Relaxed structures from a DFT study of F on N's site at the threading screw (c-type) dislocation in GaN (P63mc)

They can include metastable forms and reference structures, such as a clean host or a free molecule. Learned potentials proposed many of the starting structures, and made any amorphous part.

The defect in the dipole's cell (FGa336N335, charge +2, net moment 2 μB), relaxed in r2SCAN:
672
Lattice="17.5781 -19.2567 2.5678 20.6375 19.2567 -2.5087 0 0 10.3674" pbc="T T T"
N 15.396 13.29 -1.385
N 16.971 10.533 -1.337
N 23.316 10.561 -1.305
N 24.902 13.326 -1.29
N 20.143 10.55 -1.243
N 18.558 13.308 -1.185
N 21.731 13.321 -1.158
N 23.306 16.089 -0.984
Ga 13.751 8.702 -0.915
Ga 26.52 8.725 -0.888
N 20.138 16.077 -0.941
Ga 15.353 11.442 -0.795
Ga 15.347 5.955 -0.661
Ga 24.914 5.988 -0.678
Ga 16.944 8.701 -0.684
Ga 23.328 8.726 -0.669
Ga 24.928 11.471 -0.732
Ga 20.137 8.715 -0.6
Ga 18.543 11.453 -0.616
Ga 21.735 11.466 -0.596
Ga 16.952 14.195 -0.564
Ga 18.54 5.964 -0.514
Ga 21.729 5.976 -0.518
Ga 20.14 14.205 -0.454
Ga 23.329 14.215 -0.505
Ga 23.313 3.238 -0.354
Ga 16.951 3.216 -0.335
Ga 20.136 3.224 -0.288
N 4.259 3.24 -0.24
Ga 18.55 16.946 -0.229
Ga 21.722 16.959 -0.217
Ga 12.204 0.481 0.003
Ga 15.38 0.469 -0.022
Ga 18.556 0.469 -0.01
Ga 21.719 0.479 -0.003
N 32.806 3.193 0.029
N 7.5 3.229 0.077
N 9.281 0.373 0.247
Ga 2.641 2.288 0.241
Ga 23.369 -2.27 0.364
Ga 5.829 2.287 0.372
Ga 34.47 2.26 0.401
N 28.272 -3.159 0.509
Ga 13.825 -2.286 0.462
N 9.053 5.954 0.511
N 31.226 5.954 0.482
Ga 26.548 -2.247 0.614
Ga 31.241 2.239 0.696
N 29.571 3.193 0.68
N 10.619 8.711 0.698
N 29.658 8.727 0.735
Ga 24.969 -5.021 0.778
N 8.953 -3.152 0.775
N 10.731 3.216 0.827
N 7.433 -5.93 0.918
Ga 12.245 -5.037 0.894
Ga 10.644 -2.275 0.918
Ga 9.046 2.393 0.891
Ga 7.395 5.04 0.883
Ga 32.871 5.016 0.855
N 28.063 5.967 0.936
N 12.219 5.95 0.975
N 13.79 8.706 1.04
Ga 10.651 -7.78 1.136
Ga 26.565 -7.781 1.081
N 26.486 8.732 1.068
Ga 28.144 -5.018 1.197
N 31.436 -3.201 1.167
Ga 8.985 7.788 1.154
N 15.387 11.451 1.158
N 24.902 11.496 1.223
N 5.824 -3.167 1.322
N 26.449 3.234 1.341
Ga 29.703 5.017 1.322
N 15.368 5.927 1.296
N 24.885 5.976 1.274
N 16.961 8.694 1.27
N 23.307 8.729 1.284
N 18.553 11.465 1.337
Ga 9.066 -4.998 1.358
N 13.793 3.143 1.434
Ga 10.582 5.039 1.4
N 18.545 5.938 1.44
N 21.72 5.953 1.436
N 20.135 8.71 1.353
N 21.725 11.482 1.357
N 16.977 14.222 1.389
N 23.313 14.251 1.449
Ga 7.479 -7.778 1.496
Ga 29.738 -7.793 1.45
N 34.552 -3.184 1.531
Ga 12.163 7.796 1.539
Ga 28.115 7.805 1.546
N 20.141 14.236 1.499
Ga 29.784 -2.382 1.57
N 27.865 0.47 1.645
N 16.962 3.169 1.621
N 23.306 3.193 1.6
Ga 13.753 10.543 1.65
Ga 31.349 -5.074 1.696
N 7.179 -0.375 1.688
N 20.137 3.183 1.667
Ga 26.524 10.564 1.715
N 18.552 16.99 1.725
N 21.722 17 1.738
Ga 5.88 -5.039 1.787
N 4.184 -0.395 1.818
Ga 26.507 5.087 1.819
Ga 15.346 7.789 1.839
Ga 24.922 7.822 1.847
Ga 15.366 13.262 1.849
Ga 7.403 -2.266 1.898
F 30.289 -0.452 1.886
N 1.056 -0.414 1.86
N 33.032 -0.394 1.883
N 36.138 -0.423 1.926
N 15.396 0.398 1.934
N 18.564 0.419 1.946
N 24.872 0.417 1.92
Ga 28.051 2.301 1.865
Ga 13.752 5.036 1.867
Ga 16.95 10.531 1.894
Ga 23.332 10.562 1.926
Ga 24.931 13.314 1.939
N 12.236 0.304 1.959
N 21.729 0.427 1.951
Ga 18.542 7.794 1.994
Ga 21.734 7.807 1.997
Ga 20.141 10.546 1.988
Ga 18.548 13.282 2.046
Ga 12.223 2.239 2.051
Ga 16.947 5.045 2.091
Ga 23.326 5.066 2.076
Ga 21.737 13.299 2.072
Ga 4.257 -2.286 2.197
N 20.191 -2.33 2.246
Ga 32.963 -2.307 2.175
N 2.634 2.35 2.197
Ga 20.138 5.054 2.154
Ga 23.328 16.051 2.244
N 15.404 -16.034 2.315
N 18.621 -16.024 2.258
N 17.004 -2.338 2.262
N 23.384 -2.33 2.322
Ga 8.799 0.353 2.33
Ga 15.377 2.292 2.308
Ga 24.911 2.319 2.255
N 5.816 2.374 2.321
Ga 20.138 16.036 2.289
N 13.828 -2.36 2.414
Ga 18.553 2.301 2.385
Ga 21.732 2.31 2.38
N 34.473 2.338 2.362
N 17.006 -13.293 2.505
N 20.218 -13.286 2.514
N 18.605 -5.076 2.472
N 21.802 -5.07 2.522
N 18.609 -10.553 2.603
N 17.007 -7.818 2.622
N 20.21 -7.812 2.61
N 15.411 -5.083 2.57
N 26.599 -2.335 2.579
Ga 2.623 0.462 2.6
Ga 5.723 0.471 2.603
N 13.791 -13.301 2.659
N 23.431 -13.289 2.697
N 15.402 -10.559 2.682
N 21.818 -10.548 2.683
N 24.999 -5.054 2.732
Ga 13.843 -0.462 2.736
Ga 16.992 -0.455 2.685
Ga 20.153 -0.449 2.687
Ga 23.311 -0.438 2.706
Ga 26.489 -0.403 2.689
Ga 34.602 0.441 2.704
Ga 37.706 0.454 2.677
N 31.273 2.358 2.664
Ga 17.027 -16.974 2.81
N 13.809 -7.82 2.787
N 23.411 -7.803 2.751
N 12.227 -5.09 2.846
Ga 31.689 0.548 2.832
N 7.431 5.053 2.837
N 32.853 5.076 2.811
N 12.198 -10.547 2.909
N 25.018 -10.547 2.918
N 10.68 -2.396 2.882
N 8.972 2.251 2.861
N 26.601 -7.79 3.037
Ga 18.604 -3.207 2.963
Ga 21.781 -3.197 2.999
Ga 4.21 3.215 2.987
Ga 15.423 -14.229 3.131
Ga 18.613 -14.22 3.064
N 10.61 -7.775 3.093
Ga 15.439 -3.215 3.05
Ga 10.756 -0.52 3.075
N 9.033 7.771 3.112
Ga 21.797 -14.217 3.154
Ga 17.018 -11.473 3.236
Ga 20.203 -11.465 3.24
Ga 17.022 -5.966 3.192
Ga 20.2 -5.957 3.172
N 28.193 -5.04 3.151
Ga 24.965 -3.17 3.171
Ga 32.905 3.213 3.235
Ga 15.429 -8.725 3.335
Ga 18.611 -8.716 3.251
Ga 21.794 -8.708 3.319
Ga 23.379 -5.946 3.304
N 9.013 -4.99 3.319
Ga 12.303 -3.244 3.343
Ga 7.377 3.18 3.291
N 29.642 5.017 3.283
Ga 13.828 -11.475 3.387
Ga 23.386 -11.463 3.404
N 29.782 -7.786 3.407
Ga 13.851 -5.98 3.371
N 10.628 4.977 3.361
Ga 24.972 -8.706 3.537
N 7.436 -7.756 3.454
N 29.869 -2.421 3.48
N 12.204 7.76 3.496
N 28.071 7.79 3.503
Ga 12.239 -8.712 3.565
Ga 26.545 -5.944 3.605
N 31.403 -5.068 3.646
N 13.788 10.538 3.605
Ga 10.65 -11.474 3.682
Ga 10.656 -5.942 3.719
N 5.849 -4.981 3.745
Ga 28.131 -3.206 3.702
Ga 8.98 5.935 3.736
Ga 31.292 5.942 3.709
N 26.49 10.562 3.671
N 27.954 2.286 3.819
N 13.794 4.992 3.824
N 26.457 5.056 3.775
N 15.375 7.77 3.794
N 24.893 7.808 3.801
N 16.964 10.542 3.847
N 15.374 13.312 3.8
Ga 9.065 -8.7 3.899
Ga 28.147 -8.706 3.871
N 7.434 -2.169 3.857
Ga 29.632 3.204 3.898
N 18.55 7.783 3.947
Ga 10.572 8.707 3.926
N 20.139 10.555 3.941
N 23.313 10.565 3.88
N 24.9 13.327 3.894
Ga 29.735 -5.96 4.042
Ga 9.076 -3.173 3.98
N 12.242 2.186 3.999
Ga 10.581 3.159 4.023
N 16.963 5.015 4.045
N 23.301 5.041 4.03
N 21.723 7.797 3.95
Ga 29.704 8.714 3.963
N 18.547 13.316 4
N 21.725 13.325 4.026
Ga 7.479 -5.937 4.146
N 32.983 -2.28 4.123
N 20.135 5.028 4.107
N 4.262 -2.234 4.153
N 24.867 2.285 4.212
Ga 12.159 5.944 4.202
Ga 28.106 5.969 4.163
N 20.122 16.084 4.244
N 23.3 16.091 4.2
Ga 29.807 -0.687 4.274
N 15.379 2.248 4.262
N 18.551 2.264 4.339
N 21.718 2.274 4.334
Ga 13.751 8.706 4.268
Ga 26.521 8.725 4.296
Ga 31.367 -3.29 4.402
Ga 15.345 11.456 4.386
Ga 5.897 -3.185 4.548
N 5.863 0.532 4.537
Ga 15.346 5.957 4.523
Ga 24.912 5.995 4.506
Ga 16.941 8.707 4.499
Ga 23.326 8.729 4.515
Ga 24.927 11.472 4.452
N 16.965 -0.492 4.64
N 20.145 -0.486 4.641
N 2.661 0.501 4.552
N 37.695 0.491 4.631
Ga 26.479 3.272 4.567
Ga 20.134 8.718 4.584
Ga 18.538 11.459 4.568
Ga 21.732 11.469 4.588
Ga 16.938 14.206 4.62
N 13.764 -0.507 4.692
N 23.301 -0.483 4.66
N 26.41 -0.466 4.665
N 31.364 0.363 4.709
N 34.526 0.477 4.66
Ga 13.752 3.211 4.657
Ga 18.539 5.966 4.669
Ga 21.727 5.979 4.666
Ga 20.132 14.21 4.73
Ga 23.325 14.217 4.679
N 17.025 -16.918 4.767
Ga 34.535 -3.244 4.757
Ga 27.995 0.552 4.838
Ga 16.952 3.217 4.849
Ga 23.313 3.243 4.826
N 18.59 -3.231 4.918
Ga 7.498 -0.422 4.927
N 4.26 3.24 4.944
Ga 20.136 3.226 4.895
N 18.613 -14.174 5.018
N 15.385 -3.235 5.006
N 21.795 -3.226 4.956
Ga 18.527 16.952 4.956
Ga 21.712 16.961 4.968
N 15.413 -14.18 5.086
N 21.81 -14.167 5.107
N 17 -5.971 5.146
N 20.207 -5.967 5.126
N 25.009 -3.215 5.133
Ga 1.076 -0.466 5.093
Ga 4.264 -0.456 5.053
Ga 32.969 -0.541 5.14
N 10.458 -0.383 5.059
Ga 24.868 0.515 5.138
N 17.009 -11.444 5.19
N 20.213 -11.438 5.193
N 18.609 -8.706 5.204
Ga 36.122 -0.482 5.166
Ga 12.204 0.481 5.188
Ga 15.38 0.47 5.162
Ga 18.558 0.471 5.175
Ga 21.724 0.482 5.181
N 32.83 3.211 5.196
N 13.806 -11.447 5.342
N 15.403 -8.71 5.289
N 21.816 -8.705 5.273
N 13.793 -5.969 5.327
N 23.416 -5.962 5.26
N 12.166 -3.213 5.305
N 7.5 3.228 5.261
N 23.417 -11.449 5.359
N 9.279 0.375 5.43
Ga 2.643 2.289 5.426
Ga 15.444 -16.053 5.542
Ga 18.618 -16.046 5.486
N 12.198 -8.709 5.521
N 25.018 -8.712 5.493
Ga 17.001 -2.286 5.492
Ga 20.184 -2.281 5.474
Ga 23.367 -2.264 5.549
N 10.608 -11.472 5.64
N 26.619 -5.948 5.564
Ga 13.825 -2.286 5.646
Ga 5.83 2.287 5.556
Ga 34.483 2.263 5.584
Ga 17.021 -13.299 5.735
Ga 20.201 -13.293 5.743
N 10.59 -5.941 5.678
Ga 18.605 -5.038 5.702
N 28.252 -3.158 5.663
N 9.053 5.954 5.694
N 31.233 5.954 5.668
Ga 18.61 -10.544 5.834
N 28.197 -8.72 5.829
Ga 20.202 -7.789 5.84
Ga 15.423 -5.043 5.801
Ga 21.79 -5.031 5.752
Ga 26.548 -2.237 5.773
N 29.591 3.196 5.848
Ga 13.841 -13.301 5.884
Ga 23.381 -13.299 5.924
Ga 15.426 -10.549 5.911
Ga 21.795 -10.541 5.912
N 9.021 -8.705 5.855
Ga 17.017 -7.795 5.852
Ga 31.282 2.296 5.888
N 10.62 8.711 5.882
N 29.658 8.724 5.92
Ga 13.832 -7.799 6.017
Ga 23.387 -7.784 5.98
N 29.784 -5.944 5.998
Ga 24.969 -5.015 5.961
N 8.952 -3.152 5.959
N 10.732 3.215 6.012
Ga 32.883 5.025 6.046
Ga 12.239 -10.551 6.136
Ga 24.979 -10.547 6.146
N 7.432 -5.929 6.102
Ga 12.245 -5.037 6.078
Ga 10.643 -2.274 6.102
Ga 9.046 2.391 6.074
Ga 7.395 5.04 6.067
N 28.068 5.957 6.119
N 12.22 5.95 6.158
N 13.791 8.703 6.224
Ga 10.651 -7.78 6.32
Ga 26.564 -7.777 6.264
N 31.352 -3.146 6.348
Ga 8.986 7.788 6.337
N 26.488 8.727 6.251
N 15.39 11.447 6.339
Ga 28.14 -4.993 6.371
N 24.903 11.494 6.407
Ga 9.065 -4.998 6.542
N 5.821 -3.166 6.506
N 26.486 3.175 6.524
Ga 29.711 5.02 6.508
N 15.37 5.926 6.479
N 24.899 5.956 6.461
N 16.963 8.692 6.453
N 20.137 8.708 6.537
N 23.313 8.721 6.469
N 18.554 11.466 6.52
N 21.727 11.48 6.541
Ga 29.736 -7.786 6.633
N 13.795 3.143 6.617
Ga 10.583 5.039 6.583
N 18.548 5.935 6.624
N 21.726 5.948 6.62
N 16.98 14.227 6.573
N 23.314 14.251 6.633
Ga 7.479 -7.778 6.68
N 34.518 -3.168 6.715
Ga 12.163 7.795 6.722
Ga 28.115 7.799 6.729
N 20.143 14.236 6.682
Ga 29.701 -2.22 6.766
N 16.965 3.168 6.805
N 23.323 3.182 6.784
Ga 13.757 10.54 6.833
Ga 31.32 -5.035 6.871
N 7.176 -0.376 6.872
N 28.201 0.366 6.858
N 20.144 3.18 6.851
Ga 26.524 10.561 6.899
N 18.556 16.993 6.908
N 21.723 17.001 6.921
Ga 5.879 -5.038 6.971
N 1.038 -0.412 7.047
N 4.177 -0.394 7.003
Ga 28.11 2.295 7.024
Ga 26.523 5.058 7
Ga 15.348 7.787 7.022
Ga 24.928 7.811 7.03
Ga 15.374 13.256 7.027
Ga 7.401 -2.267 7.082
N 32.899 -0.383 7.092
N 36.084 -0.415 7.12
N 12.239 0.303 7.143
N 15.4 0.397 7.118
N 18.574 0.418 7.13
N 21.756 0.424 7.136
N 24.947 0.412 7.1
Ga 13.753 5.036 7.051
Ga 16.953 10.528 7.076
Ga 23.335 10.557 7.11
Ga 24.932 13.312 7.122
Ga 12.225 2.239 7.235
Ga 18.544 7.792 7.177
Ga 21.737 7.804 7.181
Ga 20.142 10.545 7.171
Ga 18.55 13.283 7.229
N 29.456 -0.276 7.266
Ga 16.949 5.044 7.275
Ga 20.141 5.051 7.338
Ga 23.331 5.058 7.26
Ga 21.739 13.298 7.255
N 18.624 -16.022 7.441
Ga 4.253 -2.285 7.382
N 17.007 -2.338 7.446
N 20.199 -2.329 7.429
Ga 32.909 -2.305 7.363
N 2.63 2.349 7.381
Ga 23.329 16.051 7.427
N 15.413 -16.031 7.499
N 23.404 -2.329 7.507
Ga 8.798 0.35 7.51
Ga 15.379 2.291 7.492
Ga 24.924 2.31 7.452
N 34.456 2.34 7.541
N 5.814 2.374 7.505
Ga 20.14 16.037 7.472
N 13.829 -2.36 7.598
Ga 18.558 2.3 7.569
Ga 21.74 2.307 7.565
N 17.008 -13.291 7.689
N 20.22 -13.285 7.698
N 18.607 -5.074 7.656
N 21.806 -5.067 7.706
N 26.641 -2.361 7.747
N 13.797 -13.296 7.842
N 18.611 -10.551 7.787
N 17.008 -7.817 7.805
N 20.211 -7.81 7.793
N 15.413 -5.083 7.754
Ga 2.612 0.461 7.783
Ga 5.719 0.471 7.787
N 23.432 -13.288 7.881
N 15.404 -10.557 7.865
N 21.818 -10.547 7.867
N 23.413 -7.801 7.935
N 25.005 -5.053 7.916
Ga 13.846 -0.462 7.92
Ga 16.997 -0.455 7.869
Ga 20.168 -0.448 7.87
Ga 23.346 -0.438 7.888
Ga 26.527 -0.443 7.871
Ga 34.513 0.445 7.893
Ga 31.397 0.541 7.897
Ga 37.675 0.453 7.861
N 31.252 2.408 7.854
Ga 17.033 -16.973 7.995
N 13.809 -7.82 7.971
N 12.227 -5.09 8.03
N 8.972 2.25 8.045
N 7.43 5.052 8.021
N 32.852 5.069 8.002
N 12.2 -10.546 8.092
N 25.019 -10.546 8.102
Ga 18.608 -3.205 8.147
N 10.681 -2.397 8.066
Ga 18.615 -14.219 8.248
N 26.603 -7.791 8.22
Ga 15.441 -3.215 8.234
Ga 21.792 -3.194 8.183
Ga 4.207 3.214 8.171
Ga 15.428 -14.226 8.316
Ga 21.798 -14.217 8.338
N 10.61 -7.776 8.277
N 28.202 -5.048 8.337
Ga 10.756 -0.52 8.256
N 9.033 7.77 8.295
Ga 17.019 -11.471 8.42
Ga 20.204 -11.464 8.424
Ga 18.612 -8.714 8.434
Ga 17.024 -5.965 8.376
Ga 20.203 -5.955 8.356
Ga 24.989 -3.169 8.357
Ga 32.894 3.198 8.437
Ga 15.43 -8.723 8.519
Ga 21.795 -8.707 8.502
Ga 23.383 -5.944 8.487
N 9.013 -4.99 8.503
Ga 12.305 -3.244 8.526
Ga 7.377 3.179 8.474
N 10.628 4.976 8.544
N 29.631 5.016 8.469
Ga 13.831 -11.472 8.572
Ga 23.386 -11.463 8.588
N 7.436 -7.758 8.637
N 29.785 -7.79 8.59
Ga 13.851 -5.979 8.555
Ga 12.239 -8.712 8.749
Ga 24.973 -8.706 8.72
N 29.916 -2.445 8.72
N 12.204 7.759 8.68
N 28.069 7.79 8.686
Ga 26.55 -5.946 8.786
N 31.414 -5.075 8.822
N 13.791 10.533 8.789
Ga 10.652 -11.473 8.867
Ga 10.656 -5.942 8.902
N 5.85 -4.982 8.929
Ga 28.171 -3.228 8.896
Ga 8.98 5.934 8.919
Ga 31.288 5.938 8.892
N 26.49 10.561 8.854
N 7.435 -2.17 9.041
N 27.957 2.229 8.988
N 13.794 4.992 9.008
N 26.462 5.037 8.954
N 15.376 7.768 8.977
N 24.896 7.801 8.983
Ga 9.065 -8.702 9.083
Ga 28.148 -8.708 9.055
Ga 29.618 3.207 9.101
N 18.553 7.78 9.13
N 21.725 7.793 9.133
Ga 10.572 8.705 9.109
Ga 29.703 8.713 9.147
Ga 29.748 -5.966 9.223
Ga 9.078 -3.174 9.163
N 12.241 2.186 9.182
Ga 10.58 3.158 9.206
N 16.963 5.013 9.229
N 23.303 5.034 9.213
Ga 7.48 -5.938 9.329
N 32.991 -2.268 9.309
N 4.263 -2.235 9.337
Ga 29.704 -0.659 9.318
N 20.136 5.026 9.291
Ga 28.102 5.971 9.349
N 15.378 2.248 9.446
N 24.868 2.268 9.404
Ga 12.159 5.943 9.386
N 18.551 2.263 9.522
N 21.718 2.271 9.517
Ga 31.402 -3.307 9.593
Ga 5.897 -3.185 9.731
N 2.659 0.501 9.735
N 5.863 0.531 9.721
N 16.964 -0.493 9.823
N 20.142 -0.488 9.822
N 23.292 -0.491 9.838
N 26.364 -0.539 9.8
N 34.499 0.48 9.839
N 37.686 0.491 9.812
Ga 13.752 3.21 9.841
Ga 26.482 3.26 9.76
Ga 34.539 -3.236 9.942
N 13.764 -0.507 9.876
N 31.275 0.388 9.855
N 17.017 -16.919 9.951
N 18.59 -3.231 10.102
N 21.795 -3.229 10.139
Ga 7.499 -0.422 10.111
N 18.611 -14.176 10.202
N 15.385 -3.235 10.19
Ga 4.263 -0.455 10.236
N 10.457 -0.382 10.241
Ga 27.866 0.555 10.161
N 15.41 -14.184 10.27
N 21.809 -14.168 10.291
N 17 -5.972 10.33
N 20.207 -5.968 10.31
N 25.016 -3.225 10.32
Ga 1.071 -0.464 10.274
Ga 32.905 -0.507 10.285
Ga 36.105 -0.478 10.338
Ga 24.856 0.496 10.335
N 17.008 -11.446 10.374
N 20.212 -11.44 10.377
N 18.608 -8.707 10.387
N 23.416 -5.965 10.443
N 23.416 -11.45 10.542
N 13.805 -11.449 10.526
N 15.403 -8.711 10.473
N 21.815 -8.706 10.456
N 13.793 -5.97 10.511
N 12.166 -3.214 10.489
Ga 15.432 -16.059 10.725
Ga 18.612 -16.049 10.67
N 12.198 -8.71 10.705
N 25.018 -8.713 10.677
N 26.622 -5.95 10.747
Ga 17.001 -2.287 10.675
Ga 20.184 -2.282 10.657
N 10.607 -11.474 10.824
Ga 17.018 -13.302 10.919
Ga 20.199 -13.294 10.927
N 10.59 -5.942 10.861
Ga 18.605 -5.039 10.886
Ga 21.79 -5.033 10.936
Ga 18.609 -10.545 11.018
N 9.021 -8.706 11.039
N 28.198 -8.722 11.012
Ga 17.017 -7.795 11.036
Ga 20.202 -7.79 11.024
Ga 15.423 -5.044 10.984
Ga 13.838 -13.303 11.07
Ga 23.381 -13.3 11.108
Ga 15.425 -10.551 11.095
Ga 21.794 -10.543 11.096
Ga 13.832 -7.799 11.201
Ga 23.386 -7.786 11.164
N 29.796 -5.95 11.182
Ga 12.238 -10.553 11.32
Ga 24.979 -10.548 11.33
